According to RPBE//rev-vdW-DF2, the reaction Rh(acac)(cod)* → Rh(cyclo[CH2CH2CHCHCH2CHCHCH])(acac)* + H* on Rh(111) precovered with 15.9 Zn per nm² (1.57 nm² cell, acac: acetylacetonate, cod: 1,5-cyclooctadiene) has an energy of the transition state relative to the gas-phase reactant of 3.15 eV.